Simulation summary

breaking of the silicon-silicon bond in Si(OH)3-SiH3 (a molecular model of silicon) by the HF2⁻ ion in water, microsolvated by 6 extra waters, 1 mol/L etchant, associative route / LC-ωPBE-D3(BJ)/SMD//B3LYP-D4 (remark: this method missed its lab check) / G_rel of the reactant complex (RC) at 25 °C, with the infinitely separated reactants set to zero: 13.5 kJ/mol / first transition-state free energy referenced to the reactants at infinite separation (silicon–fluorine bond formation, 25 °C): 58.3 kJ/mol / free energy ΔG of the reaction intermediate referenced to infinitely separated reactants (adduct, 25 °C): 45.0 kJ/mol / Gibbs free energy of TS2 (Si–Si cleavage with 2 H transfers) relative to the separated reactants at 25 °C: 80.6 kJ/mol / free energy of the product complex with respect to the isolated reactants at 25 °C: -94.1 kJ/mol
aqueous cleavage of the Si-O bond of Si(SiH3)3-OH (a cluster model of silicon) by HF2⁻, microsolvated by 3 extra waters, 1 mol/L etchant, associative route / r2SCAN-D4/SMD//B3LYP-D4 (remark: this method missed its lab check) / G_rel of the reactant complex (RC) at 25 °C, with the infinitely separated reactants set to zero: 14.4 kJ/mol / Gibbs free energy of the first transition state (Si-F bond formation and 2 H transfers) relative to the separated reactants at 25 °C: 49.7 kJ/mol / free energy ΔG of the reaction intermediate referenced to infinitely separated reactants (adduct, 25 °C): 42.6 kJ/mol / free energy of the product complex with respect to the isolated reactants at 25 °C: 6.9 kJ/mol
the aqueous cleavage of the Ge-O bond of GeF3-OGe(OH)3 (a cluster model of GeO2) by HF with H3O⁺, 3 further explicit waters, etchant at 1 mol/L, its parts already together, associative path / ωB97M-V/C-PCM//B3LYP-D4 (remark: this method missed its lab check) / G_rel of the reactant complex (RC) at 25 °C, with the infinitely separated reactants set to zero: 56.7 kJ/mol / ΔG for forming the first intermediate, an adduct, from the separate reactants at 25 °C: 13.5 kJ/mol / ΔG(separated reactants → TS2) for Ge–F bond formation with transfer of H at 25 °C: 42.1 kJ/mol / Gibbs free energy of the second intermediate (adduct) relative to the separated reactants at 25 °C: -25.8 kJ/mol / G(INT3, adduct) − G(separated reactants) at 25 °C: -12.8 kJ/mol / TS4 free energy referenced to the infinitely separated reactants (Ge–O bond rupture and H transfer, 25 °C): 20.7 kJ/mol
the aqueous cleavage of the Si-O bond of SiF2-O in the ring SiF2O(SiH2O)4 (a cluster model of SiO2) by HF2⁻, 3 further explicit waters, etchant at 1 mol/L, associative path / ωB97M-V/SMD//B3LYP-D4 (remark: this method missed its lab check) / G_rel of the reactant complex (RC) at 25 °C, with the infinitely separated reactants set to zero: 20.0 kJ/mol / first transition-state free energy referenced to the reactants at infinite separation (silicon–fluorine bond formation, 25 °C): 23.9 kJ/mol / ΔG for forming the first intermediate, an adduct, from the separate reactants at 25 °C: -4.7 kJ/mol / ΔG(separated reactants → TS2) for Si–F bond formation with transfer of H at 25 °C: 17.4 kJ/mol / Gibbs free energy of the second intermediate (adduct) relative to the separated reactants at 25 °C: -8.2 kJ/mol / G(INT3, adduct) − G(separated reactants) at 25 °C: -18.1 kJ/mol
the aqueous cleavage of the Si-O bond of Si(OH)3-OTi(OH)3 (a cluster model of a silicate of Ti) by HF with H3O⁺, 3 further explicit waters, etchant at 1 mol/L, its parts already together, associative path / ωB97M-V/SMD//B3LYP-D4 (remark: this method missed its lab check; includes the metal's uptake of water; the metal may hold too few waters; forms with a further bridge, which can be much lower, were left out) / G_rel of the reactant complex (RC) at 25 °C, with the infinitely separated reactants set to zero: 9.9 kJ/mol / first transition-state free energy referenced to the reactants at infinite separation (silicon–fluorine bond formation, 25 °C): 43.0 kJ/mol / ΔG for forming the first intermediate, an adduct, from the separate reactants at 25 °C: 16.4 kJ/mol / G(TS2) − G(separated reactants) for H transfer at 25 °C: 20.5 kJ/mol / Gibbs free energy of the second intermediate (adduct) relative to the separated reactants at 25 °C: 8.8 kJ/mol / free energy of the H-transfer transition state TS3 relative to the isolated reactants at 25 °C: 37.0 kJ/mol
SiO2 etching by aqueous HF2⁻ plus NH4⁺ (cluster Si(OH)2F-OSiH3, Si-O bond broken), extra explicit H2O: 3, etchant: 1 mol/L, preassociated, mechanism: associative / ωB97M-V/C-PCM//B3LYP-D4 (remark: this method missed its lab check) / G_rel of the reactant complex (RC) at 25 °C, with the infinitely separated reactants set to zero: 9.6 kJ/mol / activation free energy ΔG‡ from the isolated reactants to TS1 at 25 °C (H transfer with formation of the Si-F bond): 29.7 kJ/mol / free energy ΔG of the reaction intermediate referenced to infinitely separated reactants (adduct, 25 °C): 15.5 kJ/mol / G_rel of transition state 2 (H transfer and Si–O bond rupture, 25 °C, zero at the isolated reactants): 39.7 kJ/mol / free energy of the product complex with respect to the isolated reactants at 25 °C: -1.7 kJ/mol
aqueous oxidation of the Si-Si bond of Si(SiH3)F2-SiH3 (a cluster model of silicon) by H2O2 with H3O⁺, 3 additional explicit water molecules, 1 M preassociated etchant, stepwise oxidation / LC-ωPBE-D3(BJ)/SMD//B3LYP-D4 (remark: this method missed its lab check) / G_rel of the reactant complex (RC) at 25 °C, with the infinitely separated reactants set to zero: 23.9 kJ/mol / free energy ΔG of the reaction intermediate referenced to infinitely separated reactants (adduct, 25 °C): 51.5 kJ/mol / ΔG(25 °C) for separated reactants → TS2 (Si–Si and O–O cleavage with Si–O formation and H transfer): 93.8 kJ/mol / free energy of the product complex with respect to the isolated reactants at 25 °C: -527.2 kJ/mol
aqueous cleavage of the B-N bond of B(OH)2-NHBH2 (a cluster model of boron nitride) by HF2⁻, microsolvated by 3 extra waters, 1 mol/L etchant, associative route / ωB97M-V/SMD//B3LYP-D4 (remark: this method missed its lab check) / G_rel of the reactant complex (RC) at 25 °C, with the infinitely separated reactants set to zero: 14.5 kJ/mol / first transition-state free energy referenced to the reactants at infinite separation (boron–fluorine bond formation, 25 °C): 47.5 kJ/mol / ΔG for forming the first intermediate, an adduct, from the separate reactants at 25 °C: 25.3 kJ/mol / G(TS2) − G(separated reactants) for H transfer at 25 °C: 64.5 kJ/mol / Gibbs free energy of the second intermediate (adduct) relative to the separated reactants at 25 °C: 60.0 kJ/mol / free energy of the product complex with respect to the isolated reactants at 25 °C: -32.8 kJ/mol